Formula, Symmetry, Theory, Result
TlCaYCl6, P-31c, r²SCAN+rVV10, mean Bader basin volume V_Bader of Tl 32.9 Å³; mean Bader basin volume V_Bader of Ca 13.1 Å³; mean Bader basin volume V_Bader of Y 13.9 Å³; mean Bader basin volume V_Bader of Cl 35.5 Å³
nickel manganese tin oxide NiMn2SnO6, P1, r²SCAN+U, mean Bader basin volume V_Bader of Ni 9.2 Å³; mean Bader basin volume V_Bader of Mn 8.0 Å³; mean Bader basin volume V_Bader of Sn 10.2 Å³; mean Bader basin volume V_Bader of O 12.0 Å³
Cs5PS4Cl2, Amm2, r²SCAN+rVV10, mean Bader basin volume V_Bader of Cs 38.8 Å³; mean Bader basin volume V_Bader of P 10.6 Å³; mean Bader basin volume V_Bader of S 36.5 Å³; mean Bader basin volume V_Bader of Cl 37.0 Å³
strontium scandium telluride SrSc2Te4, Cmcm, r²SCAN+rVV10, mean Bader basin volume V_Bader of Sr 20.2 Å³; mean Bader basin volume V_Bader of Sc 11.9 Å³; mean Bader basin volume V_Bader of Te 42.7 Å³
LiBaBO3, P2_1/c, r2SCAN, mean Bader basin volume V_Bader of Li 2.9 Å³; mean Bader basin volume V_Bader of Ba 23.4 Å³; mean Bader basin volume V_Bader of B 1.6 Å³; mean Bader basin volume V_Bader of O 15.9 Å³
Zr2Pd9Ga intermetallic, P4/mmm, r2SCAN, mean Bader basin volume V_Bader of Zr 12.3 Å³; mean Bader basin volume V_Bader of Pd 16.6 Å³; mean Bader basin volume V_Bader of Ga 12.5 Å³
barium platinum boride BaPt2B, Ima2, r2SCAN, mean Bader basin volume V_Bader of Ba 26.0 Å³; mean Bader basin volume V_Bader of Pt 24.7 Å³; mean Bader basin volume V_Bader of B 8.6 Å³
EuAl intermetallic, Pmmn, r2SCAN, mean Bader basin volume V_Bader of Eu 24.8 Å³; mean Bader basin volume V_Bader of Al 29.1 Å³
Nb4AuGeC2, P-6m2, r2SCAN, mean Bader basin volume V_Bader of Nb 13.0 Å³; mean Bader basin volume V_Bader of Au 23.3 Å³; mean Bader basin volume V_Bader of Ge 19.8 Å³; mean Bader basin volume V_Bader of C 11.4 Å³
SrAg2Sn2 intermetallic, P4/nmm, r2SCAN, mean Bader basin volume V_Bader of Sr 21.0 Å³; mean Bader basin volume V_Bader of Ag 24.7 Å³; mean Bader basin volume V_Bader of Sn 28.6 Å³
CrSn4Se8, R-3m, r²SCAN+rVV10, mean Bader basin volume V_Bader of Cr 11.3 Å³; mean Bader basin volume V_Bader of Sn 18.4 Å³; mean Bader basin volume V_Bader of Se 30.2 Å³
rubidium potassium ruthenium oxide Rb3KRu2O8, P-3m1, r2SCAN, mean Bader basin volume V_Bader of Rb 26.8 Å³; mean Bader basin volume V_Bader of K 17.9 Å³; mean Bader basin volume V_Bader of Ru 12.8 Å³; mean Bader basin volume V_Bader of O 18.7 Å³